Calculated properties

We ran r²SCAN+rVV10 on In2SnTa2O6 (Cmcm) and found that its compression modulus is 88 GPa.